DFT results

Compound; Symmetry; Functional; Minimum waveguide pitch (two guides, λ = 1310 nm) [nm]
MgAl2GeN4; Pmn21; MPB, on r2SCAN with the gap of HSE06; 2035
Mg4TeSe2S; R-3m, rhombohedral; MPB, on r2SCAN+rVV10 with the gap of HSE06; 1365
MgB9N; R-3m, rhombohedral; MPB, on r2SCAN with the gap of HSE06; 1254
CdI2-type germanium diiodide; P-3m1, trigonal; MPB, on r2SCAN with the gap of HSE06; 1067
Cu2MgIn2S5; Cm; MPB, on r2SCAN with the gap of HSE06; 1304
LiBC (lithium borocarbide); P6_3/mmc, hexagonal; MPB, on r2SCAN with the gap of HSE06; 905
AgZn2AlSe4; I-42m, tetragonal; MPB, on r2SCAN with the gap of HSE06; 1416
CuAlSeS; I2_12_12_1, orthorhombic; MPB, on r2SCAN with the gap of HSE06; 1449
MgZn2Te3; Cc, monoclinic; MPB, on r2SCAN+rVV10 with the gap of HSE06; 1311
AgCd2InS4; Cm; MPB, on r2SCAN with the gap of HSE06; 1474